Calculated properties

Calculations on HfCo₆Ge₆ in P6/mmm, no. 191 (-0.8% axial strain in the [11̄00] direction) with DFT (PBE) yield a lattice parameter along the a axis of 5.030 Å, a lattice constant c of 7.794 Å, a ρ of 9.364 g/cm³, a mean NN distance of 2.455 Å, a minimum distance from Co to its nearest neighbors of 2.424 Å and a longest Co bond length in the first coordination shell of 2.630 Å. Calculations on W₃Re in Pm3̄n, no. 223 with SevenNet-l3i5 (machine-learned potential) yield a volume per atom of 16.1 Å³/atom. With r2SCAN meta-GGA, we obtain for V₂W₃C₂N₃ in Pm, no. 6 (+1.5% isotropic strain within the (001) plane) a density of electronic states g(E) within roughly 0.2 eV on either side of the Fermi level of 0.197 states/eV per atom. Calculations on MgSiO₃ in C2/m, no. 12 with DFT-LDA yield a me* of 0.44 mₑ.